Calculated properties

We ran PBEsol on HSE06 geometries on a substitutional Na impurity in C in No. 227 (charge -2, spin 1/2, about C3v symmetry, nucleus: Na with 12 C at 1.86 to 2.57 Å, part of the defect, 1.86 Å from the atom with the most spin) (remark: not a gapped ground state in this method; the isotropic part lacks core polarization) and found that its a_iso(²³Na) is -5.20 MHz and its anisotropic ²³Na hyperfine constant b (A∥ = a + 2b) is 13.4 MHz.

We ran DD-PBE0 on HSE06 geometries on a Mg vacancy paired with substitutional Na on the Mg site in MgO in No. 225 (charge -1, spin 1, about C2v symmetry, nucleus: Na with 6 O at 2.21 to 2.25 Å, part of the defect, 2.25 Å from the atom with the most spin) (remark: the isotropic part lacks core polarization) and found that its a_iso(²³Na) is -2.74 MHz and its anisotropic ²³Na hyperfine constant b (A∥ = a + 2b) is -0.81 MHz.

We ran DD-PBE0 on HSE06 geometries on substitutional Na on the Al site in wurtzite AlN in No. 186 (charge +2, spin 1, about C3v symmetry, nucleus: Na with 4 N at 2.21 to 2.28 Å, part of the defect, 2.21 Å from the atom with the most spin) (remark: the ground state is unsure; may be spin-contaminated; the isotropic part lacks core polarization) and found that its a_iso(²³Na) is 65.7 MHz and its anisotropic ²³Na hyperfine constant b (A∥ = a + 2b) is -10.7 MHz.

We ran r2SCAN on HSE06 geometries on Hf on Si's site next to interstitial Na in α-quartz SiO2 in P3221 (charge 0, spin 1/2, about C1 symmetry, nucleus: Na with 6 O at 2.12 to 2.47 Å, part of the defect, 3.2 Å from the atom with the most spin) (remark: this charge is never the stable one; the isotropic part lacks core polarization) and found that its a_iso(²³Na) is 18.0 MHz and its anisotropic ²³Na hyperfine constant b (A∥ = a + 2b) is 0.49 MHz.